First-principles data

| Formula | Space group | System | Method | Remark | Result |
|---|---|---|---|---|---|
| CrPt2Al | P4/mmm, tetragonal | neutral Al antisite on the Cr site (AlCr), 32-atom cell | GGA-PBEsol | - | electronic density of states near the Fermi level (within about 0.4 eV) 0.531 states/eV per atom; spin polarization near EF 38.40 %; total spin moment per cell 25.13 Bohr magnetons; largest single-site spin moment (m_max) 3.159 Bohr magnetons |
| SnPt2SSe5 | P3m1, trigonal | S-site Te (TeS), 1 in 4 | rVV10 | - | substitution energy 0.01 eV |
| Hf5ZrTi2N4 | P1, triclinic | N-site F (FN) (next to 3 Hf, 2 Ti and 1 Zr), 1 in 12 | HSE | - | substitution energy 0.73 eV |
| Sc6ReO12 | R-3, rhombohedral | (10-11) facet, 11.7 Å film | HSE | - | average nearest-neighbor distance 1.948 Å; geometric slab thickness excluding atomic radii 10.66 Å; minimum nearest-neighbour distance 1.791 Å |
| rock-salt SnSe | Fm-3m, cubic | Sn-site Mo (MoSn), 1 in 16 | GGA-PBEsol | doubtful: the moment doesn't fit the electron count, so bands are partly filled on this k-mesh | total spin moment per cell 2.774 Bohr magnetons; largest single-site spin moment (m_max) 1.958 Bohr magnetons |
| SrCuTeF | P4/nmm, tetragonal | Te-site Sb (SbTe), 1 in 8 | PBEsol+U+D3(BJ) | doubtful | total spin moment per cell 0.325 Bohr magnetons; largest single-site spin moment (m_max) 0.083 Bohr magnetons |
| InAlAs2 | P3m1, trigonal | (11-20) facet, 4.1 Å film | evGW0@r2SCAN | - | calculated E_gap 3.53 eV |
| CuAuF5 | C2/c, monoclinic | F-site Cl (ClF) (next to 1 Au), 1 in 20 | HSE06+D3(BJ) | - | calculated largest spacing between adjacent energy levels near the Fermi level 3.065 eV; calculated occupied-unoccupied gap 3.065 eV; total spin moment per cell 4 Bohr magnetons; largest single-site spin moment (m_max) 0.836 Bohr magnetons |
| Cs3KAu2P2 | Pm | neutral P vacancy (site 1 of 2), 32-atom cell | r²SCAN | - | average outward movement of the atoms coordinating the defect site -0.133 Å; maximum host-atom displacement 0.345 Å |
| W2Mo2S5Te3 | Pm, monoclinic | neutral Te vacancy defect (VTe) (site 2 of 3), 24-atom cell | r2SCAN0 | - | calculated largest spacing between adjacent energy levels near the Fermi level 1.206 eV; calculated occupied-unoccupied gap 1.206 eV |
| Ti3Ir2Ga3 | P-62m, hexagonal | neutral Ti antisite on the Ga site (TiGa), 24-atom cell, from the pure elements | HSE | doubtful: it includes the strain energy of another functional's geometry | E_form 1.22 eV |
| Y3MoC3 | Cmcm, orthorhombic | neutral Y vacancy defect (VY) (site 2 of 2), 28-atom cell, from the pure elements | GGA-PBEsol | - | E_form 5.50 eV |